First-principles data

Compound & Space group & Theory & Remark & Hole eff. mass (directional harmonic avg.) [m₀] \\
\hline
BaSe2O6 & R3 & DFT-LDA & doubtful & 1.635 \\
BeK2Cs2As2 & R-3m & r2SCAN meta-GGA & - & 1.619 \\